Computed values

With HISS, we obtain for a two-dimensional crystal of Ge1 O1 a computed widest gap near the Fermi level of 4.110 eV and a computed gap between filled and empty levels of 4.110 eV.

With MS-B86bl, we obtain for In4 N1 O7 Sr2 in P1, triclinic (close dopant pair) a computed widest gap near the Fermi level of 0.983 eV and a computed gap between filled and empty levels of 0.389 eV.